DFT results

Calculations on hafnium diselenide in R-3m (under biaxial strain of -1.5% in the (0001) plane) with HSE06+D3 yield a mean atomic volume of 25.5 A^3/atom.
Calculations on CaSrOTe in P6_3mc with HISS yield a mean atomic volume of 28.0 A^3/atom.
Calculations on BiSnIn2Co in P3m1 with DFT-PBEsol yield a mean atomic volume of 24.0 A^3/atom.
With DFT-PBEsol, we obtain for MgZnSSe in P63mc (at 2 GPa) a mean atomic volume of 21.8 A^3/atom.